First-principles data

With r2SCAN+rVV10, we obtain for the band of the umbrella of CH3 bonded to Si (mixed with the bend of CH bonded to three C; 2 modes per cell) at the reacting site after the step C-H* + SiMe3(NMe2) → C-SiMe3* + HNMe2 on diamond(111) with 1 ML of H (one on each surface C atom) (0.9 nm² surface cell) (remark: not checked against measurements; the product may have lower forms) an infrared intensity (per cell, field normal to the surface) of 5.6 km/mol.

Calculations on yttrium-doped HfO<sub>2</sub> in the polar Pca2_1 phase, Y on 12.5% of cation sites with compensating V_O on 3.12% of O sites ((001) thin film under 0% epitaxial strain, equal biaxial, one Hf<sub>28</sub>Y<sub>4</sub>O<sub>62</sub> SQS supercell, single-domain, Cartesian 1 along the longest lattice vector of the polar cell, 3 along +P with fluorite as the zero of polarization) with r2SCAN+rVV10 (remark: not checked against measurements) yield a piezoelectric constant d33,f of a clamped film (along its normal) of -1.86 pm/V.

Calculations on Y,Si-codoped polar orthorhombic (Pca2_1) HfO<sub>2</sub> with Y on 12.5% and Si on 6.25% of the cation sites and compensating vacancies on 3.12% of the O sites (zero external stress, random alloy modelled by one Hf<sub>26</sub>Y<sub>4</sub>Si<sub>2</sub>O<sub>62</sub> SQS) with r2SCAN+rVV10 (remark: the polar phase is strongly distorted) yield an effective coordination number of O of 3.0 and a mean bond length of O of 2.065 Å.

With r2SCAN+rVV10, we obtain for a surface Si atom (bonded to 2 O and C, and to F of the adsorbate; 1.9 Å below the adsorbate-free surface's top heavy atom) beside reacted BF3 (split into CH3BF2 (with CH3 from the slab, with no bond to the surface) and F (on Si)) on amorphous SiO2 with 4.1 Si-CH3 per nm² (coverage 0.69 per nm²) (remark: one small patch, and a learned potential made the glass; other products may be lower) a shortest bond length Si-O of 1.62 Å, a longest bond length Si-O of 1.63 Å, a bond length Si-C of 1.83 Å and a bond length Si-F (to the adsorbate) of 1.59 Å.

Calculations on a freestanding (0001) thin film (t = 0.21 nm) of VSi<sub>2</sub> (No. 180) (thickness of 1 atomic plane) with DFT (r2SCAN) (remark: magnetic here, unlike the bulk, perhaps spuriously) yield a largest atomic magnetic moment of 2.70 μB, a lowest atomic magnetic moment (negative if opposed to the largest) of -0.02 μB and a net sum of the atomic magnetic moments (per 3-atom cell) of 2.66 μB.

With RPBE//rev-vdW-DF2, we obtain for dissociation of adsorbed CCCC into 2 adsorbed C2 on the Si-terminated tetragonal MoSi<sub>2</sub>(112) surface (remark: not checked against measurements) a reaction energy (each species adsorbed separately) of 0.85 eV.

With PBEsol ΔSCF on r2SCAN+rVV10 geometries, we obtain for a Si atom (bonded to 2 N and 2 C) of intact adsorbed SiMe2(NMe2)2 on clean (110) surface of RuAl (adsorbed at an areal density of 1.00/nm²) (remark: its lab check passed, but had no case like this; the hole is probably overscreened in this small cell) a core-level Si 2p3/2 binding energy (from the Fermi level, calibrated to one measured line) of 101.77 eV.

Calculations on dissociation of adsorbed Si<sub>2</sub>H<sub>6</sub> into 2 adsorbed SiH<sub>3</sub> on Ru(0001) at an O precoverage of 5.9 nm⁻² (supercell area of 1.02 nm²) with r2SCAN+rVV10//rev-vdW-DF2 (remark: not checked against measurements; an adsorbate has partly split; it may split as it lands) yield a reaction energy (each species adsorbed separately) of -0.10 eV.

With harmonic transition-state theory on optB88-vdW//rev-vdW-DF2, we obtain for the surface reaction CH<sub>3</sub>CH<sub>2</sub>OH_ads → CH<sub>3</sub>CHOH_ads + H_ads on single-crystal Mo(110) (remark: the same calculation in rev-vdW-DF2 missed its lab check on barriers) a log10 of the forward rate constant in s⁻¹ (200 °C) of 6.3, a log10 of the forward rate constant in s⁻¹ (300 °C) of 7.4, a log10 of the forward rate constant in s⁻¹ (400 °C) of 8.2, a log10 of the backward rate constant in s⁻¹ (300 °C, per site at unit coverages) of 3.3 and a log10 of the reaction probability per collision from the gas (300 °C) of -1.3.

Calculations on free-electron attachment to vapor-phase C<sub>2</sub>F<sub>5</sub>Br releasing one fluorine atom and leaving CF<sub>2</sub>BrCF<sub>2</sub>⁻ as a loosely bound adduct of its fragments (parent molecule: bromopentafluoroethane) with B2GP-PLYP-D3(BJ)//ωB97X-D3(BJ) (remark: not checked against measurements) yield a thermochemical threshold energy at 0 K of 2.38 eV.

Calculations on InCuPt<sub>2</sub> (No. 123) (J ⟂ [001] within the (110) surface plane, single crystal, Fuchs-Sondheimer-type diffuse surfaces with p = 0) with r2SCAN + a Boltzmann size-effect model (remark: not checked against measurements; its bulk resistivity comes from a calculation that missed its lab check) yield a thin-film resistivity at 295 K (5 nm thick) of 24.9 μΩ cm, a thin-film resistivity at 295 K (10 nm thick) of 17.5 μΩ cm and a thin-film resistivity at 295 K (20 nm thick) of 13.3 μΩ cm.

With DFT (r2SCAN), we obtain for a C<sub>i</sub> center in β-Si<sub>3</sub>N<sub>4</sub> (at the global minimum of its migration energy profile) (remark: not checked against measurements) a relaxation volume (charge -2, Fermi level at the valence band top) of 9.3 Å³ and a relaxation volume (charge -2, Fermi level at the conduction band bottom) of 4.7 Å³.

Calculations on the gas-phase dissociative ionization e⁻ + SnCl2(thf) → SnCl2⁺ + THF + 2 e⁻ (thf: tetrahydrofuran) with B2GP-PLYP-D3(BJ)//ωB97X-D3(BJ) (remark: not checked against measurements) yield a thermochemical threshold energy at 0 K of 10.90 eV.

Calculations on a 5-layer stack of WS2 in AbA BcB AbA BaB AbA stacking (sites lettered from the bottom, anions in capitals) with optB86b-vdW (remark: not checked against measurements) yield a valence band maximum relative to the vacuum above of -5.314 eV and a conduction band minimum relative to the vacuum above of -4.225 eV.

With PBE0-D3(BJ)//ωB97X-D3(BJ), we obtain for the gas-phase dissociative electron attachment e⁻ + TiCl3(OCH2CF3) → TiCl3 + OCH2CF3⁻ (remark: not checked against measurements) a thermochemical threshold energy at 0 K of 1.51 eV.

With PBE0-D3(BJ)/SMD//B3LYP-D4, we obtain for the aqueous-phase hydrolysis of the In-P linkage by water in the InCl<sub>2</sub>(H<sub>2</sub>O)-PH<sub>2</sub> cluster representing InP (hydrolysis pathway, in pure water, 3 extra water molecules treated explicitly) (remark: this method missed its lab check; the change with temperature is unreliable; the metal has fewer neighbors than in many solids, so may react far more easily than its film; the metal may hold too few waters; ωB97M-V's barriers on metals are below measured ones) a log10 of the Eyring rate per bond in s⁻¹ (80 °C, in pure water) of 1.6 and a log10 of the Eyring rate per bond in s⁻¹ (160 °C, in pure water) of 2.0.

With TASK on r2SCAN geometries, we obtain for 4H-SiC (P63mc) with B on 0.781% of the Si sites (3.8×10²⁰ cm⁻³) (periodic array of neutral dopants, site beside 4 C (hexagonal), at the undoped r2SCAN lattice, site symmetry 3m, no spin-orbit coupling) (remark: the same calculation in HSE06 missed its lab check; another form is close in energy, and other methods may prefer it) an optical effective mass of the holes of 1.11 m_e and a unscreened plasma energy of 0.685 eV.

With HSE06 on r2SCAN geometries, we obtain for InP (space group F-43m) doped with Sn to 1.2×10²¹ cm⁻³ (6.25% substitution of In) (periodic dopant array, charge state q = 0, cell fixed to the undoped r2SCAN+rVV10 lattice, no SOC) (remark: not checked against measurements) a Fermi level above the conduction band edge (undoped host with as many electrons in rigid bands) of 1.088 eV and a density of states at the Fermi level (undoped host with as many electrons in rigid bands) of 7.3e+21 per eV per cm³.

Calculations on gaseous AlCl2(NHMe) (name: dichloro(methylamido)aluminium) with PBE0-D3(BJ)//ωB97X-D3(BJ) (remark: not checked against measurements) yield an adiabatic ionization energy of 8.85 eV, an adiabatic electron affinity of 0.73 eV and an anion vertical detachment energy of 1.83 eV.

With HSE06 ΔSCF, we obtain for a Hf atom (bonded to 6 O at 1.96 to 2.17 Å; 5.3 Å into the amorphous HfO2 from the interface) in a stack of HfO2 on Ga-terminated GaAs(001) (remark: atoms' shifts narrowly missed their lab check; one small model of the interface; the frozen core made Hf's shifts 21% too large in test molecules) a core-level Hf 4f binding-energy shift (relative to the mean line inside the amorphous HfO2) of -0.44 eV.

Calculations on the gas-phase dissociative ionization e⁻ + Ru(allyl)I → Ru(allyl)⁺ + I + 2 e⁻ with r2SCAN-D4//ωB97X-D3(BJ) (remark: not checked against measurements) yield a thermochemical threshold energy at 0 K of 9.73 eV.

With B3LYP-D4/C-PCM, we obtain for the second transition state in the aqueous cleavage of the Si-N bond of Si(NH2)3-NHSiH3 (a cluster model of silicon nitride) by two HF (3 further explicit waters, etchant at 1 mol/L, its parts already together, associative path; at this point: 2 H transfers) a Si-N distance (bond to the leaving group) of 1.730 Å and a magnitude of the imaginary frequency of 912 cm-1.

With rev-vdW-DF2, we obtain for cyclo[C(CF<sub>3</sub>)CHC(CF<sub>3</sub>)OSiO](ads) on Rh(111) a net Bader charge on the adsorbate of 0.19 e, a work function change on adsorption (one adsorbate per 1.57 nm²) of 0.22 eV and a highest harmonic wavenumber of the adsorbate of 3114 cm-1.

Calculations on F in place of one Si atom 4.4 Å below the Co/Si-terminated CoSi(100) surface with rev-vdW-DF2 (remark: this method missed its lab check on pure metals; the clean slab may be magnetic) yield a substitution energy (F taken from gaseous HF minus ½ H2, Si returned to solid Si) of 4.37 eV.

With hybrid DFT (HSE06), we obtain for an N atom (bonded to 1 Al at 1.90 Å and 3 Ga at 1.96 Å; 6.1 Å into the Al0.25Ga0.75N from the interface at the Ga face (0001) of GaN) in a stack of epitaxial Al<sub>0.25</sub>Ga<sub>0.75</sub>N on GaN(0001) with no misfit strain relaxation (remark: one small model of the interface; the alloy is an ordered stand-in) an intrinsic-atomic-orbital (IAO) charge of N (ground state) of -0.91 e.

Calculations on the 180° domain wall on (010) in polar orthorhombic (Pca21) Zr0.964Si0.036O2 (with the tetragonal pattern reversed and the polar layers in register, which is locally Pbca, one random arrangement of 168 sites) with LDA on r2SCAN+rVV10 geometries (remark: not checked against measurements; a lower form on the path isn't counted) yield a wall energy of -13 mJ/m².

With r2SCAN + T-matrix and Boltzmann transport, we obtain for a Si<sub>i</sub> center in c-BAs (charge state +2, free-carrier scattering neglected, defect concentration 1 × 10²⁰ cm⁻³) (remark: this method missed its lab check on dopants that give free carriers) a mean phonon-defect scattering rate from the force-constant change alone (1.5 THz) of 0.22 ns⁻¹, a mean phonon-defect scattering rate from the force-constant change alone (2 THz) of 0.76 ns⁻¹, a mean phonon-defect scattering rate from the force-constant change alone (3 THz) of 5.4 ns⁻¹, a mean phonon-defect scattering rate from the force-constant change alone (4 THz) of 43 ns⁻¹, a mean phonon-defect scattering rate from the force-constant change alone (6 THz) of 120 ns⁻¹ and a mean phonon-defect scattering rate from the force-constant change alone (8 THz) of 97 ns⁻¹.

With DFT (r2SCAN), we obtain for the MnP-type NiSi(010) / 4 atomic planes of hcp Ru(0001) / MnP-type NiSi(010) junction (bottom-to-top order, 3:13:3 commensurate interface supercell (surface cells per layer), max. strain 2.8%, layer-to-layer twist of close-packed rows 3°, then 3°) (remark: an idealized interface; a lower structure may exist) an interlayer spacing (between the Ru and the upper NiSi) of 2.07 Å, a shortest Ru-Si distance (between the Ru and the upper NiSi) of 2.36 Å and a shortest Ru-Ni distance (between the Ru and the upper NiSi) of 2.46 Å.

Calculations on a Ga atom (bonded to 4 O; 3.23 Å from the defect) at interstitial H (charge -1; as H on metal; nearest metals In at 1.8 Å, Zn at 2.0 Å, Ga at 2.9 Å, Ga at 3.0 Å and Ga at 3.2 Å) in glassy InGaZnO<sub>4</sub> with DFT (r2SCAN) (remark: not checked against measurements; a learned potential made the glass; usually not the lowest form at this charge; includes a lasting rearrangement of the glass; without the cell's charged background, about 0.2 eV higher per unit of positive charge; with the core hole its sign may differ) yield an initial-state Ga 1s binding-energy shift (relative to its element's mean in the defect-free film) of 0.00 eV and an initial-state Ga 1s binding-energy shift (relative to the same atom without the defect) of -0.21 eV.

Calculations on off-center C_Pd in Al<sub>3</sub>Pd<sub>2</sub> (No. 164) with LAK + defect scattering theory (remark: not checked against measurements) yield a residual resistivity in the dilute limit (averaged over directions) of 35.1 μΩ cm per at.%.

Calculations on W<sub>17</sub>O<sub>47</sub> (No. 10) with r2SCAN+rVV10//rev-vdW-DF2 (remark: not checked against measurements; its phonons are doubtful; open d shells are described poorly without a U) yield a harmonic free energy of formation at 200 °C (from solid W and O2 gas at 1 bar) of -1.989 eV/atom, a harmonic free energy of formation at 300 °C (from solid W and O2 gas at 1 bar) of -1.923 eV/atom and a harmonic free energy of formation at 400 °C (from solid W and O2 gas at 1 bar) of -1.857 eV/atom.

With optB88-vdW//r2SCAN+rVV10, we obtain for the reaction [C4H9O3P]H* + HfCp(NMe2)3 → [C4H9O3P]Hf(C5H5)(NMe2)2* + HNMe2 (HfCp(NMe2)3 = (cyclopentadienyl)tris(dimethylamido)hafnium) at a full inhibitor layer of butylphosphonic acid (bound by BuPO3H2 + OH* → PC4H10O3* + H2O; 3.3 per nm²), less one molecule per cell, on a-HfO<sub>2</sub> slab with 6.7 surface OH per nm² (surface cell area 1.19 nm²) (remark: not checked against measurements; one patch of a glass that a learned potential made) a reaction energy (from the separated reactants to the adsorbed products) of -1.49 eV and a reaction energy (from the separated reactants to the separated products) of -1.35 eV.